Simulation summary

Formula & Space group & Case & Theory & Computed energy gap [eV] \\
\hline
monoclinic Hg4SeTe3 & Pm & cell parameters taken from Cd4SeTe3 & LDA & 0.00 \\
orthorhombic MoRh2Pt & Cmmm & - & PBEsol & 0.00 \\